interstitial F in amorphous In-Zn-O with an In/Zn atomic ratio of 2/1, at a site where it rests at charge -1 as a fluoride ion, with F bonded to Zn at 2.01 Å, In at 2.24 Å, Fermi level at the conduction band minimum, against ½F2
functional: HISS
remark: a learned potential made the glass; not checked against measurements; one site in one model
formation energy of the defect in the -1 charge state: -4.01 eV

GaAs(100)-(2×2), ending in As-S pairs, band of the As-S stretch of S bonded to As and two Ga (mixed with the symmetric Ga-S stretch of S bonded to As and two Ga; one mode per cell), 1.3 nm² cell
functional: PBEsol
remark: not checked against measurements; rough, from few k-points
infrared intensity per cell, sum of the two in-plane polarizations: 2.5 km/mol

amorphous InGaZnO₄ with a low mass density of 5.24 g cm⁻³, O atom (neighbours Ga at 1.81 Å (which has 4 O), Ga at 1.86 Å (3 O), In at 2.39 Å (4 O); 3.21 Å from the defect) at an O vacancy holding one H (charge -1; as H on metal; the missing O was bonded to 2 Ga and 1 Zn; nearest metals Ga at 2.0 Å, Ga at 2.2 Å, In at 2.6 Å, Zn at 2.6 Å and Ga at 3.3 Å)
functional: r²SCAN
remark: such values missed their lab check; a learned potential made the glass; it may ionize in a larger cell; metals trap two of the electrons, and in HSE06 such forms are almost never as stable as charge +1
C_Q(¹⁷O): 4.52 MHz
quadrupolar asymmetry: 0.51

CH₂ adspecies on the Si termination of tetragonal WSi₂(112)
functional: optB88-vdW//rev-vdW-DF2
remark: the same calculation in rev-vdW-DF2 missed its lab check; the surface itself rearranges
formation energy ΔE_f with respect to gaseous CH₄ and H₂: 0.54 eV

Ta(NH₂)(HF)F₃ adsorbed on the nitrogen-terminated (10-11) face of epsilon-phase TaN
functional: rev-vdW-DF2
shortest Ta-N distance (adsorbate Ta, surface N): 2.11 Å
shortest tantalum-tantalum bond from adsorbate to surface: 2.79 Å
shortest F-Ta distance (adsorbate F, surface Ta): 2.08 Å
shortest N-Ta distance (adsorbate N, surface Ta): 2.19 Å
length of the longest Ta-F bond within the adsorbed species: 2.49 Å
intra-adsorbate F–H bond length: 0.95 Å

SrNi2Ge [P63/mmc]
functional: r2SCAN + Boltzmann transport
remark: this method missed its lab check
ρ_ph along the a axis at 295 K: 7.75 μΩ cm
electrical resistivity due to phonon scattering at 295 K, current along c: 118 μΩ cm
directionally averaged electron-phonon resistivity at 295 K: 11.3 μΩ cm

a free-standing (011) film of 8 cation layers cut from polar orthorhombic (Pca21) HfO2, polar axis c, with 3 HF taken up on each face per 37 Å² cell
functional: r2SCAN on r2SCAN+rVV10 geometries
remark: not checked against measurements; includes the effect of the field from its faces' net charge
surface excess energy per unit area relative to the parent crystal and gaseous HF at 0 K, averaged over both sides: -0.774 J/m²
energy with respect to the bulk monoclinic (P21/c) phase and isolated HF at 0 K: -162.6 meV per cation

amorphous TiO₂ with 4.1 OH/nm², MoO2Cl2 adsorbed on a full inhibitor layer of 3-hexyne (bound by hexyne + H* → C6H11*; 2.7 per nm²), less one molecule per cell,, 1.46 nm² cell
functional: transition-state theory on r2SCAN+rVV10
remark: not checked against measurements; one patch of a glass that a learned potential made; with estimated vibrations
Arrhenius activation energy of molecular desorption at 400 °C: 1.02 eV
log10 of the desorption prefactor of the molecularly adsorbed species in s⁻¹ at 400 °C: 17.6
lg(k_des/s⁻¹), molecular desorption, T = 250 °C: 7.7
lg(k_des/s⁻¹), molecular desorption, T = 400 °C: 9.9
lg(k_des/s⁻¹), molecular desorption, T = 550 °C: 11.3

dihafnium silicide (Hf₂Si) [I4/mcm], Hf randomly substituted for Si, 6.2 per 100 lattice sites, or 19% of the Si sites
functional: PBEsol
ρ_calc: 12.1 g cm⁻³
volumetric strain with respect to the ideal crystal with an equal number of sites (error bar of at least 0.5 percentage points): 3.8 %

third intermediate in the aqueous cleavage of the Si-O bond of Si(OSiH3)(OH)F-OSiH3 (a cluster model of SiO2) by water (helped by H3PO4), 3 further explicit waters, etchant at 1 mol/L, associative path; at this point: adduct
functional: ωB97M-V/SMD//B3LYP-D4
WBI of the Si–O bond to the leaving group: 0.38
intrinsic atomic orbital partial charge on the central silicon atom: 1.92 e
IAO charge on the leaving O: -0.84 e

amorphous SiO2 with 4.1 OH per nm², bis(ethylcyclopentadienyl)ruthenium adsorbed on a full inhibitor layer of CF3COOH (bound by CF3COOH + OH* → C2O2F3* + H2O; 3.4 per nm²), 1.45 nm² cell
functional: transition-state theory on rev-vdW-DF2//r2SCAN+rVV10
remark: not checked against measurements; crowded by its periodic images; one patch of a glass that a learned potential made; the slab has a lower form; with estimated vibrations
lg(k_des/s⁻¹), molecular desorption, T = 150 °C: 12.1

bixbyite indium(III) oxide [Ia-3], indium–oxygen divacancy (V_In–V_O), charge -1, on the In site with 6 O at 2.13 to 2.23 Å
functional: r²SCAN
net Bader charge of one indium atom located 4.1 Å from the centre of the defect: 1.93 e
net Bader charge of one indium atom located 4.2 Å from the centre of the defect: 1.94 e

AlCl(ads) on Ru(0001)
functional: RPBE//rev-vdW-DF2
remark: the same calculation in rev-vdW-DF2 missed its lab check on binding energies
harmonic-oscillator adsorption free energy at 10 Pa, 200 °C: -1.48 eV
harmonic-oscillator adsorption free energy at 10 Pa, 300 °C: -1.25 eV
harmonic-oscillator adsorption free energy at 10 Pa, 400 °C: -1.02 eV

gas-phase dissociative ionization e⁻ + NbO(OMe)2 → NbO(OMe)⁺ + OCH3 + 2 e⁻
functional: PBE0-D3(BJ)//ωB97X-D3(BJ)
remark: not checked against measurements
thermochemical reaction threshold ΔE(0 K): 11.68 eV

alpha-aluminum oxide, Cr in an interstitial position (Crᵢ)
functional: r2SCAN with HSE06 band edges
remark: a lower state may be missing; less sure for a partly filled d or f shell; the host's gap may be too narrow
(2+/+) thermodynamic transition level above the valence band edge: 5.80 eV
(2+/+) thermodynamic transition level below the conduction band edge: 2.31 eV
(+/0) thermodynamic transition level above the valence band edge: 7.03 eV
(+/0) thermodynamic transition level below the conduction band edge: 1.08 eV

single Ti adatom on the Si/Ti-terminated surface of the FeB-type TiSi(001) slab, ideal cut, lowest-energy termination
functional: PBEsol + transition-state theory with r2SCAN vibrations
remark: the same calculation in r2SCAN missed its lab check on pure metals' adatoms; its lowest form is Ti on Si's site plus Si adatom; a lower path may exist; uses lower magnetic states in which it wasn't relaxed; this ideal face wouldn't be stable in equilibrium
log₁₀(D_⊥ / cm² s⁻¹) of the defect at 300 °C, perpendicular to [010]: -20.6
log10 of the surface diffusion coefficient for mass transport times layer thickness, δD_s in cm³/s, at 100 °C across [010] for the stoichiometric crystal: -59.4
log10 of the surface diffusion coefficient for mass transport times layer thickness, δD_s in cm³/s, at 300 °C across [010] for the stoichiometric crystal: -41.7
log10 of the surface diffusion coefficient for mass transport times layer thickness, δD_s in cm³/s, at 400 °C across [010] for the stoichiometric crystal: -36.8

amorphous In-Zn-O with In:Zn = 1:1, Zn atom (bonded to 4 O at 1.92 to 2.16 Å), defect-free, quenched sample 4
functional: HSE06 on r2SCAN geometries
remark: such values missed their lab check; a learned potential made the glass
C_Q(⁶⁷Zn): 26.8 MHz

clean copper (100) versus OH-terminated amorphous SiO₂ (4.1 OH/nm²), initial uptake of HfCl4 after the inhibitor (dimethylamino)trimethylsilane (100 Pa; a layer with a one-molecule gap in each cell wherever it stays), precursor at 10 Pa
functional: transition-state theory on r2SCAN+rVV10 (no better than guessing on published processes)
remark: this method missed its lab check on sticking probabilities; first steps on ideal surfaces, not a film's selectivity; one patch of a glass that a learned potential made; the slab has a lower form; this approach missed its lab check on selectivity; uptake on Cu(100) is rough; uptake on SiO2 may be too high
log10[uptake rate on Cu(100) / uptake rate on SiO₂] at 150 °C: 1.5
log10[uptake rate on Cu(100) / uptake rate on SiO₂] at 250 °C: 2.0

beta-silicon nitride, Ti in an interstitial position (Tiᵢ), charge 0, spin 1, about Ci symmetry, nucleus: Si with 4 N at 1.72 to 1.75 Å, 2.8 Å from the atom with the most spin, mean of 2 alike
functional: r2SCAN on HSE06 geometries
remark: this charge is never the stable one
∫(ρ↑ − ρ↓) dV over the atom's Voronoi cell: 0.028 electrons

F_O in amorphous Ga-Zn oxide (Ga:Zn = 1:1), at an O site originally bonded to Ga at 1.83 Å, Ga at 1.84 Å, Zn at 1.98 Å, Fermi level at the conduction band minimum, against ½F2 and ½O2
functional: HSE06 (relaxed in HSE06)
remark: a learned potential made the glass; not checked against measurements; one site in one model
formation energy of the defect in the +1 charge state: 0.61 eV
formation energy of the defect in the -1 charge state: 0.77 eV

aqueous cleavage of the Si-H bond of Si(SiH3)(CH3)(OH)-H (a cluster model of silicon with carbon) by F⁻, 3 further explicit waters, etchant at 1 mol/L, associative path
functional: LC-ωPBE-D3(BJ)/SMD//B3LYP-D4
remark: this method missed its lab check; the change with temperature is unreliable
base-10 logarithm of the per-bond Eyring rate in s⁻¹ at 80 °C and an etchant concentration of 1 mol L⁻¹: -2.8

the aqueous cleavage of the Si-O bond of Si(OSiH3)(OH)2-OSiH3 (a cluster model of SiO2) by water, 3 further explicit waters, in pure water, associative path
functional: LC-ωPBE-D3(BJ)/SMD//B3LYP-D4
remark: this method missed its lab check; the change with temperature is unreliable
base-10 logarithm of the per-bond Eyring rate (s⁻¹) in neat water at 80 °C: -2.1
base-10 logarithm of the per-bond Eyring rate (s⁻¹) in neat water at 160 °C: -1.2

hydrogenated amorphous silicon nitride (SiN:H) with 20% H (modelled as Si44N62H26), reaction Si-N + HBr → Si-Br + H-N of one molecule with one Si-N bond, mean over 2 typical bonds
functional: PBE0-D3(BJ) on r2SCAN+rVV10 geometries
remark: the same calculation in r2SCAN+rVV10 missed its lab check on reaction energies; the glass is a bond-switching model; many such bonds gave no path; at some sites it includes a lasting rearrangement of the glass
energy change on reaction, starting from the free gas and the gas-free glass (negative when favoured): -0.32 eV

elementary step *Hf(N(CH₃)₂)2 → *Hf(N(CH₃)₂) + *N(CH₃)₂ over the Hf–N-terminated HfN (100) facet
functional: harmonic transition-state theory on r2SCAN+rVV10//rev-vdW-DF2
remark: the same calculation in rev-vdW-DF2 missed its lab check on barriers; the program warned about an electronic state
decadic logarithm of the forward rate coefficient in s⁻¹ at 200 °C: -3.8
decadic logarithm of the forward rate coefficient in s⁻¹ at 300 °C: -0.9
decadic logarithm of the forward rate coefficient in s⁻¹ at 400 °C: 1.1
log10 of the reverse reaction rate per site in s⁻¹ at unit coverages and 300 °C: 7.9